Calculated properties

Formula	Symmetry	Functional	Result
Al2Pd2Sr3	Pbcm, #57	r2SCAN meta-GGA	mean net atomic charge of Sr from Bader analysis 1.27 e; mean net atomic charge of Pd from Bader analysis -1.93 e; mean net atomic charge of Al from Bader analysis 0.03 e
YCu2Zn10	Fmmm	r2SCAN meta-GGA	mean net atomic charge of Y from Bader analysis 1.63 e; mean net atomic charge of Cu from Bader analysis -0.30 e; mean net atomic charge of Zn from Bader analysis -0.10 e
Er2O7Ru2 pyrochlore	-	r2SCAN meta-GGA	mean net atomic charge of Er from Bader analysis 2.23 e; mean net atomic charge of Ru from Bader analysis 1.90 e; mean net atomic charge of O from Bader analysis -1.18 e
H3O8PRb2Se	Pc, #7	r2SCAN meta-GGA	mean net atomic charge of Rb from Bader analysis 0.91 e; mean net atomic charge of H from Bader analysis 0.67 e; mean net atomic charge of P from Bader analysis 3.87 e; mean net atomic charge of Se from Bader analysis 2.95 e; mean net atomic charge of O from Bader analysis -1.33 e
Mg3SrZn3	P6_3/m, #176	r2SCAN meta-GGA	mean net atomic charge of Sr from Bader analysis 1.26 e; mean net atomic charge of Mg from Bader analysis 1.16 e; mean net atomic charge of Zn from Bader analysis -1.58 e
CuLaMg	C2/m, #12	r2SCAN meta-GGA	mean net atomic charge of La from Bader analysis 1.07 e; mean net atomic charge of Mg from Bader analysis 0.49 e; mean net atomic charge of Cu from Bader analysis -1.56 e
Cl7Cs3Os	P4/mbm, #127	r2SCAN+rVV10	mean net atomic charge of Cs from Bader analysis 0.88 e; mean net atomic charge of Os from Bader analysis 1.53 e; mean net atomic charge of Cl from Bader analysis -0.60 e
CaHf15O31	P1, #1	r2SCAN meta-GGA	mean net atomic charge of Ca from Bader analysis 1.59 e; mean net atomic charge of Hf from Bader analysis 2.73 e; mean net atomic charge of O from Bader analysis -1.37 e
Ba2O6RuSr	Fm-3m, #225	r2SCAN meta-GGA	mean net atomic charge of Ba from Bader analysis 1.61 e; mean net atomic charge of Sr from Bader analysis 1.56 e; mean net atomic charge of Ru from Bader analysis 2.29 e; mean net atomic charge of O from Bader analysis -1.18 e
AgCl3KLi	P2_1/m, #11	r2SCAN+rVV10	mean net atomic charge of K from Bader analysis 0.86 e; mean net atomic charge of Li from Bader analysis 0.90 e; mean net atomic charge of Ag from Bader analysis 0.56 e; mean net atomic charge of Cl from Bader analysis -0.78 e
C10H11CrNO2	P2_1/m, #11	r2SCAN+rVV10	mean net atomic charge of N from Bader analysis -1.38 e; mean net atomic charge of H from Bader analysis 0.07 e; mean net atomic charge of Cr from Bader analysis 1.26 e; mean net atomic charge of C from Bader analysis 0.18 e; mean net atomic charge of O from Bader analysis -1.25 e
ordered In0.5Ga0.5F2	C2/c, #15	r2SCAN meta-GGA	mean net atomic charge of In from Bader analysis 0.94 e; mean net atomic charge of Ga from Bader analysis 2.18 e; mean net atomic charge of F from Bader analysis -0.78 e
WPt2	Immm	r2SCAN meta-GGA	mean net atomic charge of W from Bader analysis 1.18 e; mean net atomic charge of Pt from Bader analysis -0.59 e
LaLi3Te6Y2	C2/m, #12	r2SCAN+rVV10	mean net atomic charge of Li from Bader analysis 0.91 e; mean net atomic charge of La from Bader analysis 1.73 e; mean net atomic charge of Y from Bader analysis 1.87 e; mean net atomic charge of Te from Bader analysis -1.36 e
CsPbCoCl5	C2/c	r2SCAN+U+rVV10	mean net atomic charge of Cs from Bader analysis 0.88 e; mean net atomic charge of Pb from Bader analysis 1.35 e; mean net atomic charge of Co from Bader analysis 1.24 e; mean net atomic charge of Cl from Bader analysis -0.69 e
UICl2	Cmcm	r2SCAN+rVV10	mean net atomic charge of U from Bader analysis 2.05 e; mean net atomic charge of I from Bader analysis -0.59 e; mean net atomic charge of Cl from Bader analysis -0.73 e
Y5AgGa2	I4/mcm	r2SCAN meta-GGA	mean net atomic charge of Y from Bader analysis 1.35 e; mean net atomic charge of Ag from Bader analysis -2.60 e; mean net atomic charge of Ga from Bader analysis -2.08 e
C3H5N5O3Zn	Cc, #9	r2SCAN+rVV10	mean net atomic charge of Zn from Bader analysis 1.24 e; mean net atomic charge of C from Bader analysis 1.96 e; mean net atomic charge of O from Bader analysis -1.28 e; mean net atomic charge of N from Bader analysis -1.13 e; mean net atomic charge of H from Bader analysis 0.48 e
Cs2MgFe(CN)6	Fm-3m	r2SCAN meta-GGA	mean net atomic charge of Cs from Bader analysis 0.92 e; mean net atomic charge of Mg from Bader analysis 1.77 e; mean net atomic charge of Fe from Bader analysis 1.04 e; mean net atomic charge of C from Bader analysis 0.82 e; mean net atomic charge of N from Bader analysis -1.59 e
YGa2Al	P4/mmm	r2SCAN meta-GGA	mean net atomic charge of Y from Bader analysis 1.41 e; mean net atomic charge of Ga from Bader analysis -0.72 e; mean net atomic charge of Al from Bader analysis 0.04 e
Ge2Ni6Si	P-62m, #189	r2SCAN meta-GGA	mean net atomic charge of Ni from Bader analysis -0.12 e; mean net atomic charge of Ge from Bader analysis 0.07 e; mean net atomic charge of Si from Bader analysis 0.59 e
FTeU	P-6m2, #187	r2SCAN meta-GGA	mean net atomic charge of U from Bader analysis 1.97 e; mean net atomic charge of Te from Bader analysis -1.13 e; mean net atomic charge of F from Bader analysis -0.84 e
BiGaZr6	Pm-3, #200	r2SCAN meta-GGA	mean net atomic charge of Zr from Bader analysis 0.52 e; mean net atomic charge of Ga from Bader analysis -1.54 e; mean net atomic charge of Bi from Bader analysis -1.55 e
BNi3	Pnma, #62	r2SCAN meta-GGA	mean net atomic charge of Ni from Bader analysis 0.08 e; mean net atomic charge of B from Bader analysis -0.23 e
K2NpSe4Sn	P2/m, #10	r2SCAN+rVV10	mean net atomic charge of K from Bader analysis 0.80 e; mean net atomic charge of Np from Bader analysis 1.89 e; mean net atomic charge of Sn from Bader analysis 0.98 e; mean net atomic charge of Se from Bader analysis -1.11 e
AgBr6K2Tl3	C2/m, #12	r2SCAN+rVV10	mean net atomic charge of K from Bader analysis 0.83 e; mean net atomic charge of Tl from Bader analysis 0.66 e; mean net atomic charge of Ag from Bader analysis 0.53 e; mean net atomic charge of Br from Bader analysis -0.70 e
Cu5InZn7	Imm2, #44	r2SCAN meta-GGA	mean net atomic charge of Cu from Bader analysis -0.22 e; mean net atomic charge of Zn from Bader analysis 0.10 e; mean net atomic charge of In from Bader analysis 0.38 e
AlMg14Si	P-6m2, #187	r2SCAN meta-GGA	mean net atomic charge of Al from Bader analysis -3.55 e; mean net atomic charge of Si from Bader analysis -2.90 e
CoCuHf2Sn2	P3m1, #156	r2SCAN meta-GGA	mean net atomic charge of Hf from Bader analysis 1.47 e; mean net atomic charge of Co from Bader analysis -0.95 e; mean net atomic charge of Cu from Bader analysis -0.72 e; mean net atomic charge of Sn from Bader analysis -0.64 e
AgBaSi	Immm, #71	r2SCAN meta-GGA	mean net atomic charge of Ba from Bader analysis 1.27 e; mean net atomic charge of Ag from Bader analysis -0.62 e; mean net atomic charge of Si from Bader analysis -0.65 e
Co3Cs2F12Rh	C2/m, #12	r2SCAN+U	mean net atomic charge of Cs from Bader analysis 0.95 e; mean net atomic charge of Co from Bader analysis 1.71 e; mean net atomic charge of Rh from Bader analysis 1.72 e; mean net atomic charge of F from Bader analysis -0.73 e
RbHg2Br5	P21/m	r2SCAN+rVV10	mean net atomic charge of Rb from Bader analysis 0.88 e; mean net atomic charge of Hg from Bader analysis 0.69 e; mean net atomic charge of Br from Bader analysis -0.45 e